Computed values

Crystal  System  Method  Remark  Gibbs energy of the reactant complex relative to the separated reactants (25 °C) [kJ/mol]  Gibbs energy of the intermediate relative to the separated reactants (adduct, 25 °C) [kJ/mol]  Gibbs energy of the second transition state relative to the separated reactants (Ge-O forms, Ge-Si breaks and H transfer, 25 °C) [kJ/mol]  Gibbs energy of the product complex relative to the separated reactants (25 °C) [kJ/mol]
the aqueous cleavage of the Ge-Si bond of Ge(OSiH3)3-SiH3 (a cluster model of SiGe under its native oxide) by F⁻  3 further explicit waters, etchant at 1 mol/L, associative path  ωB97M-V/SMD//B3LYP-D4  this method missed its lab check  30.1  10.3  159.9  -15.7